[r2SCAN+rVV10] (0001) surface of wurtzite CoO bearing 5.7 bridging OH groups per square nanometre, representing cobalt native oxide, reaction C6H11* + H2O → C6H12O + H* at a full inhibitor layer of 3-hexyne (bound by hexyne + H* → C6H11*; 2.8 per nm²), 1.40 nm² cell (remark: this method missed its lab check on layers' densities and losses; a higher saddle may lie on the way; a lower path may exist): TS energy relative to separated reactants = 1.23 eV
[r2SCAN+rVV10] (0001)-oriented hexagonal La2O3 with a hydroxyl-terminated surface carrying 10.0 OH sites per nm², tetrakis(dimethylamido)hafnium adsorbed, 1.20 nm² cell (remark: includes a rearrangement of the surface; the slab has a lower form; the surface has many forms, and lower ones may exist): shortest Hf–O distance between the molecule and the surface (Hf in the molecule, O in the surface) = 2.21 angstrom, shortest N–La distance between the molecule and the surface (N in the molecule, La in the surface) = 2.83 angstrom, shortest N–H distance between the molecule and the surface (N in the molecule, H in the surface) = 1.92 angstrom, percentage elongation of the most stretched Hf-N bond of the adsorbate = 11 %, net Bader charge of the adsorbed molecule = -0.08 e
[transition-state theory on HSE06-D3(BJ)//r2SCAN+rVV10] OH-terminated a-MoO3 (4.1 OH/nm²) as a model for molybdenum native oxide, reaction C4H12NOSi* + H2O → C4H13NOSi + OH* at a full inhibitor layer of bis(dimethylamino)dimethylsilane (bound by SiMe2(NMe2)2 + H* → SiC4H12N* + C2H7N; 2.0 per nm²), 1.46 nm² cell, gas at 10 Pa (remark: r2SCAN+rVV10 missed its lab check on layers' densities and losses; from a constrained structure, not a true saddle; one patch of a glass that a learned potential made; with estimated vibrations): log10(k/s⁻¹) from the adsorbed state at 250 °C = -2.5
[transition-state theory on r2SCAN+rVV10] Mo(110), with half a layer of O in threefold hollows (2×1), reaction HfCp(NMe2)3 → C11H22HfN3* + H* (by C-H scission, on the surface's metal atoms; HfCp(NMe2)3 = (cyclopentadienyl)tris(dimethylamido)hafnium), 1.12 nm² cell, gas at 10 Pa (remark: this method missed its lab check on sticking probabilities; a lower path may exist; other bonds change too; with estimated vibrations): log10(k_rev/s⁻¹) at 250 °C = -3.2, log10 of the reactive uptake coefficient at 250 °C = 0.0
[transition-state theory on optB88-vdW//r2SCAN+rVV10] clean (100)-oriented TiN surface, reaction Hf(OtBu)4 → C16H35HfO4* + H* (by C-H scission, with the H going to the surface's N; Hf(OtBu)4 = tetrakis(tert-butoxo)hafnium), 1.78 nm² cell, gas at 10 Pa (remark: r2SCAN+rVV10 missed its lab check on sticking probabilities; the product can fall back, so it assumes a further step that takes 1 s; the product is barely a minimum): common logarithm of the net per-site reaction rate in s⁻¹ at 150 °C, competition from other reactions ignored = -15.9, common logarithm of the net per-site reaction rate in s⁻¹ at 250 °C, competition from other reactions ignored = -13.0, common logarithm of the net per-site reaction rate in s⁻¹ at 350 °C, competition from other reactions ignored = -11.0, common logarithm of the net per-site reaction rate in s⁻¹ at 450 °C, competition from other reactions ignored = -9.5
[HSE06-D3(BJ)//r2SCAN+rVV10] amorphous HfO2 film surface with an areal OH density of 6.7/nm², reaction Hf(NMe2)4 → HfC8H24N4(H)* (in which the surface's O-H bond parts, with what it took from the surface in brackets; Hf(NMe2)4 = tetrakis(dimethylamido)hafnium) at a full inhibitor layer of 1,2-ethanedithiol (bound by ethanedithiol + OH* → C2H5S2* + H2O; 3.3 per nm²), 1.19 nm² cell (remark: not checked against measurements; one patch of a glass that a learned potential made; other bonds change too): energy change of reaction from isolated reactants to adsorbed products = -1.36 eV
[transition-state theory on HSE06-D3(BJ)//r2SCAN+rVV10] rutile SnO2(110) terminated by 4.7 terminal and 4.7 bridging OH groups per nm², reaction O-H* + MoO2Cl2 → O-MoO2Cl* + HCl at a full inhibitor layer of (dimethylamino)trimethylsilane (bound by SiMe3(NMe2) + H* → SiC3H9* + C2H7N; 2.3 per nm²), less one molecule per cell,, 1.29 nm² cell, gas at 10 Pa (remark: not checked against measurements; sensitive to the slab's thickness; with estimated vibrations): common logarithm of the net per-site reaction rate in s⁻¹ at 250 °C, competition from other reactions ignored = 3.5, common logarithm of the net per-site reaction rate in s⁻¹ at 400 °C, competition from other reactions ignored = 2.7, common logarithm of the net per-site reaction rate in s⁻¹ at 550 °C, competition from other reactions ignored = 2.2
[r2SCAN+rVV10] (110) face of silicon in which every outermost atom carries one hydrogen atom, reaction Si-H* + MoCl5 → Si-Cl* + MoHCl4, 1.25 nm² cell (remark: not checked against measurements): energy change of reaction from isolated reactants to adsorbed products = -0.65 eV, energy of the separated products relative to the separated reactants = -0.16 eV, energy cost of desorbing the volatile by-product = 0.49 eV